DFT results

According to HISS, Mo on Si's site in 4H-SiC (P63mc) (on the quasi-cubic site of Si, net spin 0 μB at charge +2 and 1 μB at charge +1) (remark: such values missed their lab check) has a relaxation energy in charge state +2, from the equilibrium geometry of charge state +1 of 0.37 eV, a Huang–Rhys S of the final charge state +2 after a vertical transition at the geometry of charge state +1 of 4.4, an effective phonon energy at charge +2, +2/+1 configuration coordinate of 78 meV, a relaxation energy in charge state +1, from the equilibrium geometry of charge state +2 of 0.38 eV, a Huang–Rhys S of the final charge state +1 after a vertical transition at the geometry of charge state +2 of 4.5 and an effective phonon energy at charge +1, +2/+1 configuration coordinate of 77 meV.

According to RPBE on r²SCAN geometries, Ir-for-Mo substitution in amorphous MoN (site-averaged) (remark: not checked against measurements; a learned potential made the glass; some hops don't start from their lowest state; some hops end in hardly any well; sites were chosen for an easy hop of the host's atom) has an energy barrier for hopping into an adjacent Mo vacancy of 1.07 eV.